Formula, Symmetry, Functional, Result
PdAu2Sn3, R-3c, DFT-r2SCAN, density of states within about 0.4 eV of the Fermi energy 0.345 states/eV per atom
intermetallic Fe3Ni8, No. 12, DFT-HSE06, density of states within about 0.4 eV of the Fermi energy 0.240 states/eV per atom; degree of spin polarisation around E_F -13.43 %; largest atomic spin magnetic moment 3.410 μB